Simulation summary

Q: What does HSE03 give for LaLuK2F8 in P4/mmm (1 + 1 superlattice)?
A: The onset of strong absorption (10 per μm) is 9.381 eV, the reflectance at 589 nm is 4.110 %, the refractive index at 589 nm is 1.509, the extinction coefficient at 589 nm is 0.000, the refractive index at 193 nm is 1.604 and the extinction coefficient at 193 nm is 0.000.

Q: What does DSH give for AlGaS2Te in Imm2, No. 44 (m/n superlattice, m = 1, n = 1)?
A: The onset of strong absorption (10 per μm) is 4.028 eV, the reflectance at 589 nm is 17.04 %, the refractive index at 589 nm is 2.406, the extinction coefficient at 589 nm is 0.000, the refractive index at 193 nm is 2.774 and the extinction coefficient at 193 nm is 1.639.

Q: What does HSE06 give for AsLiSSe in Pm, No. 6?
A: The onset of strong absorption (10 per μm) is 0.652 eV, the refractive index at 589 nm is 2.389, the refractive index at 193 nm is 2.083 and the extinction coefficient at 193 nm is 1.842.

Q: What does PBEsol give for S2Y in Immm, No. 71?
A: The onset of strong absorption (10 per μm) is 2.889 eV, the reflectance at 589 nm is 25.89 %, the refractive index at 589 nm is 3.058, the extinction coefficient at 589 nm is 0.194, the refractive index at 193 nm is 2.124 and the extinction coefficient at 193 nm is 1.911.

Task: estimate the HSE06 result for KNaTe in P4/nmm, No. 129.
Answer: onset of strong absorption (10 per μm) 3.917 eV, reflectance at 589 nm 13.09 %, refractive index at 589 nm 2.134, extinction coefficient at 589 nm 0.000, refractive index at 193 nm 1.633 and extinction coefficient at 193 nm 1.701

Task: estimate the PBEsol result for BLiS2 in I-42d, No. 122.
Answer: onset of strong absorption (10 per μm) 4.354 eV, reflectance at 589 nm 19.99 %, refractive index at 589 nm 2.617, extinction coefficient at 589 nm 0.000, refractive index at 193 nm 2.935 and extinction coefficient at 193 nm 2.238

Task: estimate the mBEEF result for orthorhombic HgO.
Answer: onset of strong absorption (10 per μm) 2.814 eV, reflectance at 589 nm 21.50 %, refractive index at 589 nm 2.707, extinction coefficient at 589 nm 0.230, refractive index at 193 nm 1.818 and extinction coefficient at 193 nm 1.133
In experiments on HgO (Pnma), the refractive index is 2.5 (293 K).

Q: What does r2SCAN give for Cd2SeTe3Zn2 in R3m, No. 160 (m/n superlattice, m = 2, n = 2)?
A: The onset of strong absorption (10 per μm) is 2.691 eV, the reflectance at 589 nm is 25.52 %, the refractive index at 589 nm is 3.030, the extinction coefficient at 589 nm is 0.179, the refractive index at 193 nm is 1.904 and the extinction coefficient at 193 nm is 2.160.

Q: What does rSCAN give for ORb in Cmce, No. 64?
A: The onset of strong absorption (10 per μm) is 3.473 eV, the reflectance at 589 nm is 7.052 %, the refractive index at 589 nm is 1.723, the extinction coefficient at 589 nm is 0.000, the refractive index at 193 nm is 1.854 and the extinction coefficient at 193 nm is 0.301.

Task: estimate the LAK result for ZrGeO4 in I41/a.
Answer: onset of strong absorption (10 per μm) 4.916 eV, reflectance at 589 nm 12.82 %, refractive index at 589 nm 2.116, extinction coefficient at 589 nm 0.000, refractive index at 193 nm 2.660 and extinction coefficient at 193 nm 0.671

Task: estimate the GW (G₀W₀@HSE06) result for InN2Sc in P-42_1m, No. 113 (m/n superlattice, m = 2, n = 2).
Answer: onset of strong absorption (10 per μm) 3.728 eV, reflectance at 589 nm 17.22 %, refractive index at 589 nm 2.418, extinction coefficient at 589 nm 0.000, refractive index at 193 nm 2.783 and extinction coefficient at 193 nm 1.655

Task: estimate the M08-SO result for Al2Be8CoIr in P-4m2, No. 115 (m/n superlattice, m = 1, n = 1).
Answer: onset of strong absorption (10 per μm) 3.252 eV, reflectance at 589 nm 34.43 %, refractive index at 589 nm 3.840, extinction coefficient at 589 nm 0.000, refractive index at 193 nm 3.278 and extinction coefficient at 193 nm 2.932

Task: estimate the TM result for Pb3Se2SnTe2 in Cm, No. 8.
Answer: onset of strong absorption (10 per μm) 1.215 eV, reflectance at 589 nm 62.47 %, refractive index at 589 nm 5.934, extinction coefficient at 589 nm 3.894, refractive index at 193 nm 1.043 and extinction coefficient at 193 nm 1.759

Task: estimate the PBEsol result for CdCsLaS3 in Cmcm, No. 63.
Answer: onset of strong absorption (10 per μm) 3.225 eV, reflectance at 589 nm 19.36 %, refractive index at 589 nm 2.571, extinction coefficient at 589 nm 0.000, refractive index at 193 nm 2.027 and extinction coefficient at 193 nm 1.679

Q: What does LAK give for Ag2Se2SiTe in Cmc2_1, No. 36?
A: The onset of strong absorption (10 per μm) is 2.206 eV, the reflectance at 589 nm is 29.15 %, the refractive index at 589 nm is 3.317, the extinction coefficient at 589 nm is 0.298, the refractive index at 193 nm is 1.987 and the extinction coefficient at 193 nm is 1.639.

Q: What does WC give for K2NbO6Ta in R3m, No. 160 (m/n superlattice, m = 1, n = 1)?
A: The onset of strong absorption (10 per μm) is 3.134 eV, the reflectance at 589 nm is 17.64 %, the refractive index at 589 nm is 2.448, the extinction coefficient at 589 nm is 0.000, the refractive index at 193 nm is 1.119 and the extinction coefficient at 193 nm is 0.682.
As measured, KTa0.5Nb0.5O3 (alloy) has a refractive index of 2.275 (film, at 488 nm).